| compound | case | functional | Pd–O distance (center to ligand) [angstrom] | bond angle ∠(O–Pd–O) [degrees] |
|---|---|---|---|---|
| gaseous Pd(OH)2⁻ | doublet, anion of: dihydroxopalladium | ωB97X-D3(BJ) | 1.983 | 180 |
| gaseous Pd(O2CH)⁺ | singlet, cation of: (formato)palladium | ωB97X-D3(BJ) | 1.980 | 65 |